Simulation summary

* ordered Hg0.2Zn0.8S [I-4m2, tetragonal]: PBEsol bulk modulus B_0 75 GPa
* PtRbO6I [P312, trigonal], +1.6% equibiaxial strain in (11-20), other strain components zero: PBEsol elastic strain energy 3.214 meV per atom, ⟨σ_∥⟩ (tension positive) 1.884 GPa